Computed values

crystal	symmetry	measured	method	remark	result
Sm2SCl4	C2/c, no. 15	-	HSE06 hybrid DFT	4f levels left out	calculated least direct gap 4.64 eV
BaV(BO3)2	R-3, no. 148	-	HSE06 hybrid DFT	-	calculated least direct gap 2.92 eV
NaInGa2Cl8	P-3, no. 147	-	r2SCAN+rVV10	-	calculated least direct gap 5.06 eV
Cs2AuF	Pnma, no. 62	-	r2SCAN+rVV10	-	calculated least direct gap 3.25 eV; calculated band gap with spin-orbit coupling 3.12 eV
Ba2LaNbO6	I4/m	-	HSE06 hybrid DFT	-	calculated least direct gap 4.68 eV; calculated band gap with spin-orbit coupling 4.56 eV
suolunite (Ca2Si2O5(OH)2·H2O)	Fdd2, no. 43	-	HSE06 hybrid DFT	-	calculated least direct gap 7.07 eV; calculated band gap with spin-orbit coupling 7.07 eV
HgS (mercury(II) sulfide)	Pmn21, no. 31	HgS (hexagonal, P3121): band gap = 2.0 eV (300 K); HgS (red HgS, P3121): band gap = 2.1 eV	r2SCAN+rVV10	-	calculated least direct gap 1.00 eV; calculated band gap with spin-orbit coupling 0.81 eV
Bi2Ge2S5	P-3m1	-	GW (G0W0 from r2SCAN)	-	calculated least direct gap 1.07 eV; quasiparticle weight at valence top 0.76; quasiparticle weight at conduction bottom 0.78; calculated band gap with spin-orbit coupling 0.66 eV; calculated least direct gap with spin-orbit coupling 0.76 eV
CuAu2F6	C2/c	-	HSE06 hybrid DFT	-	calculated least direct gap 2.55 eV; calculated band gap with spin-orbit coupling 2.38 eV
stillwellite-type barium borophosphate	-	-	HSE06 hybrid DFT	-	calculated least direct gap 7.53 eV; calculated band gap with spin-orbit coupling 7.53 eV
Rb3WF6	P4/mnc, no. 128	-	HSE06 hybrid DFT	-	calculated least direct gap 2.55 eV
CsAuS	Cmcm, no. 63	-	GW (G0W0 from r2SCAN)	-	calculated least direct gap 3.69 eV; quasiparticle weight at valence top 0.77; quasiparticle weight at conduction bottom 0.83; calculated band gap with spin-orbit coupling 3.29 eV; calculated least direct gap with spin-orbit coupling 3.53 eV
KBe4SbO7	P63mc, no. 186	-	HSE06 hybrid DFT	-	calculated least direct gap 5.53 eV; calculated band gap with spin-orbit coupling 5.54 eV; calculated least direct gap with spin-orbit coupling 5.54 eV
C15H10N4	P-1, no. 2	-	HSE06 hybrid DFT	-	calculated least direct gap 1.45 eV; calculated band gap with spin-orbit coupling 1.40 eV
Ca2LuRuO6	P21/c	-	HSE06 hybrid DFT	-	calculated least direct gap 2.62 eV
Ba2SnSe3F2	Pnma, no. 62	Ba2SnSe3F2 (orthorhombic): band gap = 2.49 eV	HSE06 hybrid DFT	-	calculated least direct gap 2.78 eV; calculated band gap with spin-orbit coupling 2.63 eV; calculated least direct gap with spin-orbit coupling 2.63 eV
VSe2Br2	P-1, no. 2	-	r2SCAN+rVV10	-	calculated least direct gap 1.31 eV
InV3O8	P1, no. 1	-	HSE06 hybrid DFT	-	calculated least direct gap 2.41 eV
CoScCl6	C2	-	HSE06 hybrid DFT	-	calculated least direct gap 3.60 eV; calculated band gap with spin-orbit coupling 3.41 eV
Li2SnSe3·7H2O	P-1, no. 2	-	HSE06 hybrid DFT	-	calculated least direct gap 3.06 eV; calculated band gap with spin-orbit coupling 2.96 eV; calculated least direct gap with spin-orbit coupling 3.03 eV
Fr2RaU2O7	I4/mmm	-	HSE06 hybrid DFT	-	calculated least direct gap 3.77 eV
Bi2CoGaO6	Cm	-	HSE06 hybrid DFT	-	calculated least direct gap 2.73 eV; calculated band gap with spin-orbit coupling 2.60 eV
Cs2PbZn2Te4	C2/m, no. 12	-	HSE06 hybrid DFT	-	calculated least direct gap 1.73 eV; calculated band gap with spin-orbit coupling 1.23 eV; calculated least direct gap with spin-orbit coupling 1.50 eV
Er3ONS2	C2/m, no. 12	-	r2SCAN meta-GGA	4f levels left out	calculated least direct gap 2.74 eV
Li3NdHo2Se6	C2/m, no. 12	-	HSE06 hybrid DFT	4f levels left out	calculated least direct gap 2.86 eV
CaLu2O4	Pnma, no. 62	-	HSE06 hybrid DFT	-	calculated least direct gap 5.35 eV; calculated band gap with spin-orbit coupling 5.33 eV; calculated least direct gap with spin-orbit coupling 5.33 eV
RbFe(SO4)2	C2/m, no. 12	-	HSE06 hybrid DFT	-	calculated least direct gap 3.69 eV
KPb2TiBr8	P-1, no. 2	-	HSE06 hybrid DFT	-	calculated least direct gap 2.51 eV; calculated band gap with spin-orbit coupling 2.45 eV
Fr2KRuF6	Fm-3m, no. 225	-	HSE06 hybrid DFT	-	calculated least direct gap 2.66 eV
C18H32Cl2CoN12O4	P-1, no. 2	-	HSE06 hybrid DFT	-	calculated least direct gap 4.60 eV
TeSe2	C2, no. 5	-	GW (G0W0 from r2SCAN)	-	calculated least direct gap 1.26 eV; quasiparticle weight at valence top 0.75; quasiparticle weight at conduction bottom 0.75; calculated band gap with spin-orbit coupling 1.09 eV; calculated least direct gap with spin-orbit coupling 1.13 eV
WP4O12	C2/c, no. 15	-	r2SCAN+U	-	calculated least direct gap 2.33 eV; calculated band gap with spin-orbit coupling 2.29 eV